{"formula": "a-InGaO (In:Ga = 1:5)", "case": "O atom (neighbours Ga at 1.86 Å (which has 4 O), Ga at 1.92 Å (5 O), In at 2.03 Å (5 O); 2.39 Å from the defect) at interstitial H (charge -1; as H on metal; nearest metals Ga at 1.6 Å, Ga at 2.1 Å, In at 2.9 Å, Ga at 3.0 Å and Ga at 3.0 Å)", "xc": "HSE06 on r²SCAN geometries", "remark": "such values missed their lab check; a learned potential made the glass; usually not the lowest form at this charge", "quadrupole coupling C_Q of ¹⁷O [MHz]": 6.96, "field-gradient asymmetry η": 0.35}
{"formula": "amorphous InGaZnO4 with a surface OH density of 6.9 nm⁻²", "case": "band of the Ga-O stretch of O bonded to Ga and Si (mixed with the Si-O stretch of O bonded to Ga and Si; one mode per cell) at the reacting site before the step O-SiH3* + H2O → O-SiH2(OH)* + H2 (earlier: SiH3(NiPr2) binds at O-H and loses NiPr2 as HNiPr2), lateral cell size 1.2 nm²", "xc": "r²SCAN+rVV10", "remark": "not checked against measurements; one small patch, and a learned potential made the glass", "infrared intensity (per cell, field normal to the surface) [km/mol]": 5.2}